formula, symmetry, method, Vzz at the Ru nucleus [×10²¹ V/m²], EFG asymmetry (Ru), magnitude of the Ru quadrupole coupling constant [MHz], highest NQR transition frequency for Ru [MHz]
tetragonal RuPd12Pt3, P4/mmm, r2SCAN, 0.62, 0.00, 6.91, 2.07